HfGeTe4 (space group Cmc21), (110) surface, 7.7 Å film / vdW-DF-cx / electron affinity χ: 4.3 eV
ordered Zr0.5Ti0.5Si (space group Pmn21), (010) surface, 20.3 Å thick film / DFT (PBE) / electronic DOS in a window of about ±0.2 eV centered on the Fermi energy: 0.498 states/eV per atom
C14 ScMn2 (space group P63/mmc), (10-10) surface, 8.4 Å film / RPBE (remark: doubtful: it includes the strain energy of another functional's geometry) / γ_surf: 2.0 J/m^2
Ga2AlAsSb2, (010) film, about 9 Å thick ({100} on the underlying tetragonal axes), with N for the outermost As / DFT-LDA / calculated electronic band gap: 0.0 eV